First-principles data

* GeSi3 (space group #115), Ge-site Ga, alloy with ordered site occupancies: r²SCAN (remark: may be far off, from a poor partition) net atomic charge of Ga from Bader analysis, defect charge state -1 0.18 e
* 1H-WSe2 monolayer, free-standing, with one top-side Se point vacancy and one Al atom, adsorption minimum, atom coming from beneath the sheet: r²SCAN+rVV10 net Bader charge of Al 0.91 e, m_Hirshfeld(Al) 0.00 Bohr magnetons, total magnetization 1 Bohr magnetons, shortest Al–Se interatomic distance 2.65 Å
* A15 Mo3Os, r²SCAN geometry: LAK + Boltzmann transport with a constant mean free path (remark: not checked against measurements) [ρ(B) − ρ(0)]/ρ(0) (orbital, B ⊥ J, mean of three axes, Bλ = 100 T nm) 4.1 %, [ρ(B) − ρ(0)]/ρ(0) (orbital, B ⊥ J, mean of three axes, Bλ = 1000 T nm) 83 %, orbital Δρ/ρ (B ∥ I, three-axis average, Bℓ = 100 T nm) 1.4 %, orbital Δρ/ρ (B ∥ I, three-axis average, Bℓ = 1000 T nm) 21 %
* surface reaction H2O_ads + F_ads → HF_ads + OH_ads on Al-terminated θ-CuAl2(001): harmonic transition-state theory on rev-vdW-DF2 (remark: this method missed its lab check on barriers; a lower minimum than the products' lies just after the saddle) log10(k_rev/s⁻¹) at 300 °C, per site at unit coverages 13.0
* OH-terminated amorphous SiO2 (4.1 OH nm⁻²), band of the antisymmetric Si-O stretch of O bonded to two Si (the higher in wavenumber of 2 such; one mode per cell) at the reacting site after the step O-H* + O-SiH3* → (O)2SiH2* + H2 (earlier: SiH3(NiPr2) binds at O-H and loses NiPr2 as HNiPr2), cell area 1.5 nm²: r²SCAN+rVV10 (remark: one small patch, and a learned potential made the glass; the product may have lower forms) mean bond distance of the stretching bonds 1.628 Å, Cartesian IFC between the bonded atoms in the bond direction 25.4 eV/Å², share of the assigned vibration in the band 73 %
* H/GaN(0001), with the reaction site excluded from the H coverage, reaction Cl* + H* → HCl(g) (recombinative desorption) at two neighbouring top atoms (Ga-Cl and Ga-H), 0.75 ML H coverage, 1.05 nm² surface cell: RPBE//r²SCAN+rVV10 (remark: not checked against measurements) energy change of reaction, final state = separated products 2.83 eV
* NH3(ads) on Mo(110) precovered with cyclopentadienyl (Cp) groups at 2.3 per nm², surface cell area 1.75 nm²: r²SCAN+rVV10//rev-vdW-DF2 (remark: the same calculation in rev-vdW-DF2 missed its lab check on clean surfaces) chemisorption or physisorption energy (negative if bound) -0.90 eV
* FeSi-type RuSi, Si-site Br: HSE (remark: a charge may not be stable; a further charge may be stable; this method missed its lab check) highest thermodynamically stable charge state 1 e
* single Mo adatom on β-Si3N4(0001) with 6.0 Si-H and 6.0 NH per nm², reactive adsorption included: GGA-PBEsol (remark: the same calculation in r2SCAN+rVV10 missed its lab check; it reacts with the surface, and a lower structure may well be missing) adatom adsorption energy vs. free atom, sign chosen so that positive means bound 1.36 eV
* HfZrO4 (space group #7), O-site C, polar orthorhombic phase, Hf and Zr in alternate (001) planes, charge +1, spin 1/2, on the O site with 2 Hf and 2 Zr at a mean 2.19 Å, about C1 symmetry, nucleus: O with 2 Hf at 2.13 to 2.23 Å and 2 Zr at 2.15 to 2.24 Å, 2.79 Å from the atom with the most spin: HSE (remark: this charge is never the stable one) isotropic hyperfine parameter a for ¹⁷O -8.10 MHz, ¹⁷O axial hyperfine parameter b with A∥ = a + 2b -2.89 MHz, ¹⁷O CQ -1.14 MHz, EFG asymmetry parameter η 0.73, atomic spin population (Voronoi partitioning) 0.019 electrons, s contribution to the site's PAW-sphere spin magnetisation 0.001 electrons
* amorphous InGaZnO4 cooled from the melt at 270 K/ps, O atom (bonded to 2 In and 2 Zn at 1.95 to 2.50 Å), defect-free quenched configuration #8: r²SCAN with semicore states (remark: such values missed their lab check; a learned potential made the glass) oxygen-17 quadrupolar coupling C_Q 2.15 MHz
* W2C (space group #162), Ru diffusion via vacancies, replacing tungsten, with a tungsten-site vacancy as its partner: optB86b-vdW on r²SCAN geometries (remark: the same calculation in r2SCAN missed its lab check) activation energy of diffusion at a fixed vacancy concentration 2.52 eV